First-principles data

Calculations on an Al substitutional on Si (next to 3 C and 1 Ge) in SnSi₃C₂Ge₂ (space group P3m1) (site fraction 1/12) with AM05 (remark: doubtful: it includes the strain energy of another functional's geometry) yield a ΔE_sub of -1.2 eV.

Calculations on Cu substituting for Co (12-fold site) in Ti4Co7Ge3Si3 (space group R3m) (1 in 14) with DFT (r2SCAN) yield a mean density of states in a window of roughly ±0.4 eV centred on EF of 0.683 states/eV per atom.

With DFT (r2SCAN), we obtain for the neutral La vacancy in Rh₄ZrLa₂Sb₃ (space group P4̄m2) (30-atom cell, chemical potentials of the pure elements) an E_f of 3.9 eV.

Calculations on a Zr substitutional on La in GaPd₂LaMg (space group I4̄m2) (site fraction 1/5) with optB88-vdW yield a mean density of states in a window of roughly ±0.4 eV centred on EF of 0.573 states/eV per atom.

Calculations on a (110) slab of CuSc₂S (film thickness ~10 Å, plane indexed on the ordered lattice) with hybrid DFT (HSE06) yield a mean density of states in a window of roughly ±0.2 eV centred on EF of 0.481 states/eV per atom.

With DFT (r2SCAN), we obtain for Ca2RhIn3 (space group P63/mmc) a mean density of states in a window of roughly ±0.4 eV centred on EF of 0.480 states/eV per atom.

Calculations on a Sb substitutional on Ga in GaTi₂N MAX phase (site fraction 1/8) with hybrid DFT (HSE06) yield a ΔE_sub of 0.7 eV.

With DFT (PBEsol), we obtain for Au₄TaZr₁₅C₈As₄ (space group P3m1) a mean density of states in a window of roughly ±0.4 eV centred on EF of 0.543 states/eV per atom.